Simulation summary

compound & case & method & remark & result \\
\hline
Si(001)/SiO2/ZrO2 stack & O atom (bonded to 2 Si at 1.61 to 1.65 Å with an angle of 148°; 2.2 Å from the defect's centre; 1.1 Å into the amorphous SiO2 from the Si/SiO2 interface at the channel's upper face) at an O vacancy (charge 0; 0.1 Å into the amorphous SiO2 from the Si/SiO2 interface at the channel's upper face) in a stack & r2SCAN ΔSCF on HSE06 geometries & atoms' shifts narrowly missed their lab check; one small model of the interface & core-level O 1s binding-energy shift (relative to the mean line inside the amorphous SiO2 on the channel's upper face without the defect) -0.59 eV \\
amorphous InGaO_x (In/Ga = 1/2) & O atom (neighbours Ga at 1.87 Å (which has 4 O), Ga at 2.02 Å (3 O), In at 2.10 Å (5 O), In at 2.34 Å (6 O); 2.65 Å from the defect) at an O vacancy holding two H (charge 0; as two H on metals; the missing O was bonded to 2 Ga; nearest metals Ga at 1.7 Å, Ga at 1.9 Å, Ga at 2.6 Å, In at 3.4 Å and In at 3.5 Å) & HSE06 ΔSCF on r2SCAN geometries & not checked against measurements; a learned potential made the glass; includes a lasting rearrangement of the glass & core-level O 1s binding-energy shift (relative to its element's mean in the defect-free film) 0.60 eV \\
non-crystalline In–Ga–Zn oxide with [In]:[Ga]:[Zn] = 3:2:1 & O atom (of a hydroxyl; neighbours In at 2.11 Å (which has 5 O), Ga at 2.15 Å (5 O), In at 2.33 Å (6 O); H at 0.982 Å; 0.98 Å from the defect) at interstitial H (charge -1; as a hydroxyl; nearest metals Ga at 2.4 Å, Ga at 2.5 Å, In at 2.6 Å, In at 2.9 Å and Ga at 3.3 Å) & r2SCAN ΔSCF & a learned potential made the glass; metals trap two of the electrons, and in HSE06 such forms are almost never as stable as charge +1; without the cell's charged background, about 0.2 eV higher per unit of positive charge & core-level O 1s binding-energy shift (relative to its element's mean in the defect-free film) 1.47 eV \\
A-La2O3 & (Ge_La + Ge_La) complex, charge 0, atom: O with 2 Ge at 1.82 to 2.07 Å and 2 La at 2.63 Å, 1.8 Å from the defect & PBEsol ΔSCF on r2SCAN geometries & such values missed their lab check & core-level O 1s binding-energy shift (relative to the same site in the perfect crystal) 1.16 eV; core-level O 1s binding-energy shift (relative to the mean over O's sites in the perfect crystal) 1.29 eV \\
Al2O3 layer on the 4H-SiC(0001) surface & O atom (bonded to 1 Si at 1.70 Å and 2 Al at 1.90 to 1.96 Å; 2.7 Å from the defect's centre; 0.8 Å into the amorphous Al2O3 from the interface at the Si face (0001) of 4H-SiC) at interstitial H (charge -1; 2.8 Å into the amorphous Al2O3 from the interface at the Si face (0001) of 4H-SiC) in a stack & PBEsol ΔSCF on HSE06 geometries & atoms' shifts narrowly missed their lab check; one small model of the interface; includes a wider rearrangement of the stack; atoms move off their sites & core-level O 1s binding-energy shift (relative to the same atom without the defect) 1.25 eV; initial-state part of the O 1s shift (relative to the same atom without the defect) 1.37 eV; final-state (screening) part of the O 1s shift (relative to the same atom without the defect) -0.12 eV \\
hafnon (HfSiO4) & (Si_Hf + P_Si) complex, charge -1, atom: O with 1 P at 1.50 Å and 1 Hf at 2.19 Å, 1.5 Å from the defect & r2SCAN ΔSCF & such values missed their lab check & core-level O 1s binding-energy shift (relative to the perfect crystal) -0.22 eV; initial-state part of the O 1s shift (relative to the perfect crystal) -0.40 eV; final-state (screening) part of the O 1s shift (relative to the perfect crystal) 0.18 eV \\
Al0.25Ga0.75N(0001)–Al2O3 interface structure & O atom (bonded to 3 Al at 1.83 to 2.03 Å; 1.4 Å from the defect's centre; 2.4 Å into the amorphous Al2O3 from the interface at the N face (000-1) of Al0.25Ga0.75N) at an O vacancy (charge +2; 1.7 Å into the amorphous Al2O3 from the interface at the N face (000-1) of Al0.25Ga0.75N) in a stack & r2SCAN ΔSCF on HSE06 geometries & atoms' shifts narrowly missed their lab check; one small model of the interface; the glass has partly ordered; includes a wider rearrangement of the stack & core-level O 1s binding-energy shift (relative to the mean line inside the amorphous Al2O3 without the defect) 1.26 eV \\
orthorhombic Hf0.5Zr0.5O2(100) on amorphous SiO2 & O atom (bonded to 2 Si at 1.69 to 1.74 Å, 1 Hf at 2.58 Å and 1 Zr at 2.61 Å; 3.3 Å from the defect's centre; 0.3 Å into the amorphous SiO2 from the interface) at an O vacancy with added Cl (charge +3; 0.5 Å into the amorphous SiO2 from the interface) in a stack & HSE06 ΔSCF & atoms' shifts narrowly missed their lab check; one small model of the interface; the alloy is an ordered stand-in; includes this model's interface dipole & core-level O 1s binding-energy shift (relative to the mean line inside the orthorhombic Hf0.5Zr0.5O2 without the defect) 3.18 eV \\
monoclinic HfO2(001) film with Ti3AlC(001) top and bottom electrodes & O atom (bonded to 2 Hf at 2.02 to 2.05 Å and 1 Y at 2.27 Å; bonded to the added Y; 4.8 Å into the monoclinic HfO2(001) from the electrode's outer plane) at Y on Hf's site (2.9 Å into the monoclinic HfO2(001) from the electrode's outer plane) in a stack & LAK ΔSCF on r2SCAN geometries & atoms' shifts narrowly missed their lab check; one small model of the interface; the stack's own moments are left out & core-level O 1s binding-energy shift (relative to the same atom without the defect) -0.27 eV \\
all-amorphous Al2O3-on-In3GaZn2O8 stack & O atom (bonded to 1 H at 0.99 Å and 2 Al at 1.79 to 1.86 Å; bonded to the added H; 0.4 Å into the amorphous In3GaZn2O8 from the interface) at C on O's site with added H (charge +7; 0.6 Å into the amorphous In3GaZn2O8 from the interface) in a stack & HSE06 ΔSCF & atoms' shifts narrowly missed their lab check; one small model of the interface; includes a wider rearrangement of the stack; an unsure alignment; atoms move off their sites & core-level O 1s binding-energy shift (relative to the mean line inside the amorphous In3GaZn2O8 without the defect) 3.07 eV \\
amorphous In-Ga-Zn oxide (In:Ga:Zn = 4:2:3) & O atom (neighbours Ga at 1.81 Å (which has 3 O), Ga at 1.84 Å (4 O), Zn at 1.98 Å (4 O); 2.88 Å from the defect) at an O vacancy holding one H (charge -1; as H on metal; the missing O was bonded to 2 In and 1 Ga; nearest metals In at 1.8 Å, In at 1.8 Å, Ga at 2.1 Å, In at 3.1 Å and Ga at 3.2 Å) & LAK ΔSCF on r2SCAN geometries & not checked against measurements; a learned potential made the glass; it may ionize in a larger cell; metals trap two of the electrons, and in HSE06 such forms are almost never as stable as charge +1; without the cell's charged background, about 0.2 eV higher per unit of positive charge & core-level O 1s binding-energy shift (relative to its element's mean in the defect-free film) 0.37 eV \\
bare (111)-oriented copper surface & O atom (bonded to C and Ti; one of 2 alike) of intact adsorbed Ti(OMe)4, coverage 1.14 per nm² & RPBE ΔSCF on r2SCAN+rVV10 geometries & not checked against measurements; the hole is probably overscreened in this small cell; a charge-transfer final state, so the main line may lie higher & core-level O 1s binding-energy shift (relative to O bonded to C and Ti in gaseous Ti(OMe)4, after adding the adsorbate-free surface's work function) -0.50 eV \\
zircon-type ZrSiO4 & (v_O + v_O) complex, charge -2, atom: O with 1 Si at 1.59 Å and 1 Zr at 2.02 Å, 4.3 Å from the defect & r2SCAN ΔSCF & such values missed their lab check & core-level O 1s binding-energy shift (relative to the perfect crystal) -1.23 eV; initial-state part of the O 1s shift (relative to the perfect crystal) -1.23 eV; final-state (screening) part of the O 1s shift (relative to the perfect crystal) 0.00 eV \\
non-crystalline In–Ga–Zn oxide with [In]:[Ga]:[Zn] = 1:1:4 & O atom (neighbours Ga at 1.83 Å (which has 4 O), Zn at 1.93 Å (4 O), Zn at 1.94 Å (4 O)), defect-free, quenched sample 5 & LAK ΔSCF on r2SCAN geometries & not checked against measurements; a learned potential made the glass & core-level O 1s binding-energy shift (relative to its element's mean in the defect-free film) -0.16 eV \\
amorphous InZnO_x (In/Zn = 1/5) & O atom (of a hydroxyl; neighbours Zn at 1.94 Å (which has 4 O), In at 2.02 Å (4 O); H at 1.025 Å; 1.02 Å from the defect) at an O vacancy holding two H (charge +2; as one H on metal and a hydroxyl; the missing O was bonded to 2 In and 2 Zn; nearest metals Zn at 1.9 Å, Zn at 1.9 Å, In at 2.6 Å, In at 2.9 Å and Zn at 3.3 Å) & HSE06 ΔSCF on r2SCAN geometries & a learned potential made the glass; without the cell's charged background, about 0.2 eV higher per unit of positive charge & core-level O 1s binding-energy shift (relative to its element's mean in the defect-free film) 0.89 eV \\
Si(001) with an overlayer of SiO2 & O atom (bonded to 2 Si at 1.64 to 1.66 Å with an angle of 154°; 2.2 Å from the defect's centre; 0.5 Å into the amorphous SiO2 from the interface) at a regular Si-Si bond with added F (charge -1; 0.3 Å into the amorphous SiO2 from the interface) in a stack & PBEsol ΔSCF on HSE06 geometries & atoms' shifts narrowly missed their lab check; one small model of the interface; the passivant doesn't stay bonded at the defect & core-level O 1s binding-energy shift (relative to the mean line inside the amorphous SiO2 without the defect) -1.40 eV; initial-state part of the O 1s shift (relative to the mean line inside the amorphous SiO2 without the defect) -0.20 eV; final-state (screening) part of the O 1s shift (relative to the mean line inside the amorphous SiO2 without the defect) -1.20 eV \\